Simulation summary

Crystal & Space group & Case & Method & Remark & Result \\
\hline
Ru3PtAl4 & R-3m, rhombohedral & (11-20) surface, slab thickness = 10.5 Å & HSE & doubtful: it includes the strain energy of another functional's geometry & E_surf 2.51 J/m² \\
Y2AgSe & Cmcm & - & r²SCAN & - & a 4.033 Å; unit-cell parameter b 23.25 Å; unit-cell parameter c 4.181 Å; volumetric mass density 6.177 g/cm^3; mean nearest-neighbour distance 2.872 Å; shortest nearest-neighbor distance 2.870 Å \\
ordered Ga0.8Al0.2P0.8As0.2 & I-4m2, tetragonal & (100) surface, slab thickness = 5.8 Å & HSE & - & conduction band minimum below the vacuum level 4.81 eV \\
NiCu3Al2 & P3m1, trigonal & zinc incorporated on the aluminum sublattice (Zn_Al) (site 1 of 4), doped with 25% zinc & r²SCAN+rVV10 & - & spin polarization ratio near the Fermi energy -14.33 %; highest spin magnetic moment among all atomic sites 0.406 Bohr magnetons \\